hybrid DFT (HSE06) run on tetragonal Na₂TlPSe₄ [No. 121] finished: formation energy from the elements = -0.7 eV/atom
DFT (r2SCAN) run on orthorhombic Li₂MgI₄ [No. 65] finished: formation energy from the elements = -1.4 eV/atom